First-principles data

At the r2SCAN+rVV10 level, a ferroelectric Pca2_1 HfO2(001) film sandwiched between Mo(110) electrodes under short-circuit conditions (8 cation planes thick, bcc Mo strained to fit the film, abrupt single-domain model, polarization counted from cubic fluorite, with 1/2 O removed for each outermost cation at its top interface, polarized toward the top interface) (remark: not checked against measurements) shows a shift of the top interface's electron barrier from the stoichiometric interface's of -1.39 eV.
At the PBEsol on r2SCAN geometries level, interstitial O (2.0 Å into the amorphous Al2O3 from the electrode's outer plane; nearest its centre are O at 0.0 Å, Ta at 1.8 Å and Al at 1.9 Å) in a stack of TaN(001)/a-Al2O3/TaN(001) stack with 4.8 extra O atoms per nm² (remark: atoms' shifts narrowly missed their lab check; one small model of the interface; the stack has a lower, rebuilt form; includes a wider rearrangement of the stack; atoms move off their sites) shows an initial-state N 1s binding-energy shift caused by the defect (mean over 2 atoms 3.0 Å from the defect's centre) of -0.05 eV, an initial-state O 1s binding-energy shift caused by the defect (one atom 3.0 Å from the defect's centre) of 0.10 eV, an initial-state Al 2p binding-energy shift caused by the defect (one atom 3.1 Å from the defect's centre) of -0.24 eV, an initial-state O 1s binding-energy shift caused by the defect (one atom 3.1 Å from the defect's centre, the 3rd highest in value of 3 sorts there) of -0.41 eV, an initial-state O 1s binding-energy shift caused by the defect (one atom 3.1 Å from the defect's centre, the 2nd highest in value of 3 sorts there) of -0.01 eV and an initial-state O 1s binding-energy shift caused by the defect (one atom 3.1 Å from the defect's centre, the highest in value of 3 sorts there) of 0.34 eV.
According to r2SCAN meta-GGA, the Si_2Ge≡Ge• dangling bond with added O, near the SiO2/relaxed Si0.5Ge0.5(001) interface (within Si0.5Ge0.5, 0.9 Å from interface no. 1) (remark: one site in one model; shallow levels aren't counted; a lower structure may be missing; the passivant also bonds to other atoms; its rebonding leaves an atom further out short of a bond) has a stable charge with the Fermi level at the VBM of Si0.5Ge0.5 of 0.00 e and a stable charge with the Fermi level at the CBM of Si0.5Ge0.5 of -1 e.
According to RPBE//rev-vdW-DF2, the elementary step CH3CH2I* ⟶ C2H5* + I* on a Ru(0001) surface precovered with 1,5-cyclooctadiene at 1.3 nm⁻² (1.59 nm² cell, cod: 1,5-cyclooctadiene) (remark: any barrier to entering the layer is left out; further bonds break past the saddle) has an energy of the transition state relative to the gas-phase reactant of 0.00 eV.
At the DD-r2SCAN level, a F substitutional on O neighboring a Hf substitutional on Y in bixbyite Y2O3 (charge-state-specific ground-state geometry) (remark: not checked against measurements) shows a relaxation volume (charge -1, Fermi level at the valence band top) of 2.9 Å³ and a relaxation volume (charge -1, Fermi level at the conduction band bottom) of -1.8 Å³.
According to optB88-vdW//rev-vdW-DF2, the reaction Ir(EtCp)(cod)* → Ir(cyclo[C(CHCH3)CHCHCHCH])(cod)* + H* on Ir(211) precovered with 7.7 NH per nm² (1.82 nm² cell, cod: 1,5-cyclooctadiene) (remark: the same calculation in rev-vdW-DF2 missed its lab check on clean surfaces' barriers; an adsorbed state may be short-lived) has an activation barrier from the adsorbed reactant of 1.54 eV.
According to HSE06 hybrid DFT, V_O near the amorphous-Al2O3/ZnO(11-20) interface (0.8 Å into the amorphous Al2O3 from interface 2, at a site bonded to 2 Al + 1 Zn, Fermi level at the VBM of ZnO, against O2 molecules) (remark: one site in one model; includes a wider rearrangement of the stack; not converged with the cell's size; a lower structure may be missing; not checked against measurements) has a formation energy (charge +2) of -0.20 eV.
At the DD-r2SCAN level, N on O's site next to Na on Mg's site in MgO (Fm-3m) (in its lowest form at each charge) (remark: not checked against measurements) shows a transition level above valence band (0/-1) of 2.70 eV, a pressure coefficient of the transition level's height above the valence band (0/-1) of 1 meV/GPa and a pressure coefficient of the transition level's depth below the conduction band (0/-1) of 63 meV/GPa.
At the HSE06 on r2SCAN+rVV10 geometries level, layered hexagonal (held flat) AlN with Si on 2.08% of the cation sites and C on 2.08% of the anion sites (stress-free, one quasi-random Al47SiCN47 cell) (remark: this method missed its lab check) shows a calculated band gap (counting any defect levels) of 4.61 eV.
According to HSE06 hybrid DFT, Cr on La's site in hexagonal La2O3 (P-3m1) (charge -2, spin 5/2, about C1 symmetry, nucleus: La with 7 O at 2.39 to 2.76 Å, 5.4 Å from the atom with the most spin) (remark: hardly checked against measurements for such a metal; this charge is never the stable one; the ground state is unsure; the isotropic part lacks core polarization) has an isotropic ¹³⁹La hyperfine coupling a of 2.44 MHz and an axial ¹³⁹La hyperfine coupling b (A∥ = a + 2b) of 0.26 MHz.
At the r2SCAN meta-GGA level, a Ga atom (neighbours O at 1.82, 1.85, 1.85 and 1.90 Å; nearest metal Zn at 2.89 Å; 4.85 Å from the defect) at an O vacancy with one H 3.0 Å away (charge 0; as H on metal; the missing O was bonded to 2 In and 2 Zn; the metals nearest to the vacant site are In at 1.8 Å, Zn at 2.1 Å, Zn at 2.1 Å, Zn at 2.5 Å and Zn at 3.4 Å) in In-Ga-Zn oxide (amorphous, 2:1:3 metal atomic ratio) (remark: a learned potential made the glass; the structure isn't a minimum in HSE06; this form is never the stable one in HSE06) shows a net s spin on the atom (in its PAW sphere) of 0.003 electrons, a net p spin on the atom (in its PAW sphere) of 0.002 electrons and a net d spin on the atom (in its PAW sphere) of 0.001 electrons.
According to r2SCAN meta-GGA, a Zn atom (bonded to 4 O; 2.46 Å from the defect) at interstitial H (charge -1; as a hydroxyl; nearest metals Zn at 2.5 Å, Ga at 2.5 Å, Zn at 2.5 Å, Ga at 2.6 Å and Ga at 3.0 Å) in amorphous GaZnO_x (Ga/Zn = 1/1) (remark: not checked against measurements; a learned potential made the glass; metals trap two of the electrons; includes a lasting rearrangement of the glass; without the cell's charged background, about 0.2 eV higher per unit of positive charge; with the core hole its sign may differ) has an initial-state Zn 1s binding-energy shift (relative to its element's mean in the defect-free film) of 0.63 eV and an initial-state Zn 1s binding-energy shift (relative to the same atom without the defect) of 0.53 eV.
According to RPBE on rescaled rev-vdW-DF2 geometries, one H atom filling a monovacancy 3.7 Å beneath the Rh(100) surface (H displaced to one side of the vacant site, energy includes forming the vacancy) (remark: the same calculation in rev-vdW-DF2 missed its lab check on pure metals) has a substitution energy (H taken from gaseous ½ H2, Rh returned to solid Rh) of 1.75 eV.
At the DD-PBE0 on HSE06 geometries level, a Sc substitutional on Zr neighboring a vacancy on the O sublattice in monoclinic ZrO2 (charge +2, spin 1/2, on the O site with 3 Zr at a mean 2.09 Å, about C1 symmetry, nucleus: O with 1 Sc at 2.17 Å and 2 Zr at 2.22 to 2.36 Å, with the most spin) shows an isotropic ¹⁷O hyperfine coupling a of -39.9 MHz, an axial ¹⁷O hyperfine coupling b (A∥ = a + 2b) of -115 MHz, a quadrupole coupling eQVzz/h of ¹⁷O of -12.9 MHz and a net spin on the atom (in its Voronoi cell) of 0.759 electrons.
At the DFT (PBEsol) level, the band of the Hf-O stretch of OH bonded to Hf (2 modes per cell) on OH-terminated amorphous HfO2 (6.7 OH nm⁻²) (1.2 nm² supercell) (remark: not checked against measurements; one small patch, and a learned potential made the glass) shows an infrared intensity (per cell, field normal to the surface) of 41 km/mol.
At the r2SCAN meta-GGA level, Cd migration by the vacancy mechanism in Mo3Al (Pm-3n) (on Mo's site, paired with a vacancy of Mo) (remark: not checked against measurements; an upper bound; activation energies built on it missed their lab check) shows a migration barrier (along [010]) of 4.00 eV, a upper bound on the migration barrier (in all three dimensions) of 4.41 eV and a top of the highest hop in which the guest moves (above the lowest guest-vacancy pair) of 2.59 eV.
At the BEEF-vdW on rev-vdW-DF2 geometries level, an ordered monolayer of the phosphonic acid C4H11O3P (R-PO(OH)2 → RPO3H* + ½ H2, R = butyl) on clean Pd(111) (coverage 3.81 molecules nm⁻², 1 per surface cell) (remark: this kind of calculation missed its lab check; r2SCAN+rVV10's magnetism here may be an artefact; such changes were mostly too negative) shows a change in work function on coating of -0.99 eV.
At the r2SCAN on HSE06 geometries level, Rh in an interstitial position in alpha-Al2O3 (charge 0, spin 1/2, about C1 symmetry, nucleus: O with 4 Al at 1.91 to 2.06 Å and 1 Rh at 2.26 Å, 2.26 Å from the atom with the most spin) shows a quadrupole coupling eQVzz/h of ¹⁷O of 2.09 MHz and a net spin on the atom (in its Voronoi cell) of 0.061 electrons.
At the r2SCAN meta-GGA level, ferroelectric orthorhombic (Pca2_1) Hf0.5Zr0.5O2 with 1.56% uncompensated oxygen vacancies (per O site) (0% biaxially strained (001) film, disorder represented by a single Hf16Zr16O63 SQS, concerted polarization flip, polar and spacer layers exchanging roles) (remark: not checked against measurements) shows a switching barrier of 61.8 meV per formula unit, an energy of the reversed state relative to the start, with the dopants left in place of 8.2 meV per formula unit and a spontaneous polarization (half the charge switched along c) of 52.1 μC/cm².
At the r2SCAN meta-GGA level, Ir on Ta's site in rock-salt TaC (Fm-3m) (remark: not checked against measurements) shows an isotropic principal value of the elastic dipole (positive if it expands the crystal) of -1.3 eV.
According to rev-vdW-DF2, the reaction dmap* → CH3N(CH3)CH2C(CH3)O* + H* on Ni/Si-terminated NiSi(111) precovered with 10.4 O per nm² (1.16 nm² cell, dmap: 1-dimethylamino-2-propoxide) (remark: this method missed its lab check on clean surfaces' barriers; the surface itself rearranges; the layer rearranges into a lower form than its reference; the layer has a lower arrangement that the search missed; counts from the reactant's rearranged layer; the search may have missed a lower arrangement of the layer; may include a further rebuilding of the surface) has an activation barrier from the adsorbed reactant of 1.80 eV.
According to transition-state theory with Eckart tunneling on r2SCAN-D4//ωB97X-D3(BJ), the gas-phase ligand exchange between Sb(N(CH3)2)3 and Si2H6 yielding SbH(N(CH3)2)2 and CH3N(CH3)SiH2SiH3 (remark: not checked against measurements) has a log10 of the rate constant in cm³ molecule⁻¹ s⁻¹ (100 °C, high-pressure limit) of -22.5, a log10 of the rate constant in cm³ molecule⁻¹ s⁻¹ (200 °C, high-pressure limit) of -21.0, a log10 of the rate constant in cm³ molecule⁻¹ s⁻¹ (300 °C, high-pressure limit) of -20.0 and a log10 of the rate constant in cm³ molecule⁻¹ s⁻¹ (400 °C, high-pressure limit) of -19.3.
According to LAK ΔSCF on r2SCAN geometries, a Ga atom (neighbours O at 1.88, 1.89, 1.89, 1.92 and 2.24 Å; nearest metal Zn at 2.92 Å; 2.38 Å from the defect) at interstitial H (charge +1; as a hydroxyl; nearest metals Ga at 2.4 Å, Ga at 2.4 Å, Zn at 2.6 Å, Zn at 2.7 Å and In at 2.8 Å) in In-Ga-Zn oxide (amorphous, 1:2:1 metal atomic ratio) (remark: not checked against measurements; a learned potential made the glass; without the cell's charged background, about 0.2 eV higher per unit of positive charge) has a core-level Ga 2p binding-energy shift (relative to its element's mean in the defect-free film) of 0.51 eV.
According to PBEsol on rescaled RPBE geometries, one boron atom captured by a single vacancy in Fe (Im-3m) (FM, equilibrium vacancies, p(B2H6) = p(H2) = 1 bar, compound formation neglected) (remark: not checked against measurements; beyond the dilute limit, so only a formal value) has a log10 of the solubility in B atoms per host atom (100 °C) of 0.4, a log10 of the solubility in B atoms per host atom (400 °C) of 3.1 and a log10 of the solubility in B atoms per host atom (800 °C) of 4.5.